hexagonal NiTiSi (P-62m, No. 189) was studied in SevenNet-0 (machine-learned potential), where its G_VRH equals 65.59 GPa, its E_Hill equals 175.4 GPa, its C11 equals 250.0 GPa, its C12 equals 126.7 GPa, its C13 equals 151.9 GPa and its C33 equals 255.4 GPa. ZrSe2 (P-3m1) was studied in PBE+D3(BJ), where its V/N equals 24.3 A^3/atom. Within SevenNet-0 (machine-learned potential), a sheet of BiTeCl (+0.8% uniaxial strain along a shortest lattice vector) (remark: without LO-TO splitting) is found to have a highest phonon wavenumber at q = 0 (without LO–TO splitting) of 172 cm⁻¹. orthorhombic ordered MnSe0.5Te0.5 (C222, No. 21) (uniaxial strain ∥ [001]: +2%, transverse dimensions constant) was studied in DFT (PBEsol), where its ⟨d_NN⟩ equals 2.529 Å, its min. Te–1NN distance equals 2.664 Å and its longest Te bond length in the first coordination shell equals 2.664 Å. Within GFN1-xTB (tight binding), trigonal MoSSe (P3m1, No. 156) (under biaxial strain of +1% in the (0001) plane, other dimensions fixed) (remark: doubtful: it relaxed to a cell whose proportions differ from the given one's by over 8%) is found to have an elastic strain energy of 2.021 meV/atom and an average in-plane normal stress (+ tensile, − compressive) of 1.649 GPa. tetragonal PbTiBa2O6 (P4/mmm, No. 123) was studied in DFT (PBE), where its a-axis length equals 4.194 Å, its lattice constant c equals 8.339 Å, its theoretical density equals 7.082 g cm⁻³, its ⟨d_NN⟩ equals 2.200 Å, its min. O–1NN distance equals 1.923 Å and its longest O bond length in the first coordination shell equals 2.097 Å. Within DFT (PBE), a 2D slab of FeCr2InO4I4 (remark: not the ground state) is found to have a magnetization M of 0.89 μ_B/atom. cubic In4ZnMgO8 (F-43m, No. 216) was studied in PW91, where its G_VRH equals 56.14 GPa, its E_Hill equals 147.9 GPa, its C11 equals 190.8 GPa, its C12 equals 107.2 GPa and its C44 equals 68.39 GPa. Within DFT (PBE), hexagonal AlNi6Ta (P6_3/mmc, No. 194) is found to have a magnetization M of 0.00 μ_B/atom. Within DFT (PBEsol), orthorhombic NiCo2Fe3 (Cmmm, No. 65) is found to have a V/N of 10.9 A^3/atom. Within DFT (PBEsol), a sheet of As2SeTe2 is found to have a ⟨d_NN⟩ of 2.788 Å, a thickness d from the bottommost to the topmost atom of 6.559 Å, an a-axis length of 3.918 Å and a ⟨d⟩ from the As site to its 6 NNs of 2.794 Å. trigonal Ga6PAs5 (P3m1, No. 156) ((10-10)-plane biaxial strain: +2.4%) was studied in PET-OMAD-S+D3(BJ) (machine-learned potential), where its elastic strain energy equals 10.86 meV/atom and its average in-plane normal stress (+ tensile, − compressive) equals 3.274 GPa. Within DFT (PBEsol), orthorhombic W2NbHfSi4 (Pmm2, No. 25) is found to have a ΔH_f of -0.28 eV per atom. Within DFT (PBE), orthorhombic ordered MnS0.5Se0.5 (C222, No. 21) is found to have a ΔH_f of -0.57 eV per atom. Within DFT (PBE), orthorhombic ordered Ta0.5Nb0.5N (Imm2, No. 44) (+3% axial strain in the [001] direction) is found to have a longest Nb bond length in the first coordination shell of 2.267 Å and an avg. transverse strain ε_T of -0.579 %. Within PBE+D3(BJ), tetragonal ordered Mg0.5Zn0.5Te (P-4m2, No. 115) is found to have a hole effective mass (harmonic mean over directions) of 0.285 m0.